First-principles data

When a Sb_{Ge} center in trigonal Mg3CuAl3Ge2 (#157) (substituted fraction x = 1/6) is calculated with r²SCAN, the density of states N(E) averaged over approximately EF ± 0.4 eV is 0.246 states/eV per atom.
We ran LDA on tetragonal AgHg2GaSe4 (#121) (remark: doubtful: it includes the strain energy of another functional's geometry) and found that its formation energy per atom is -0.29 eV atom⁻¹.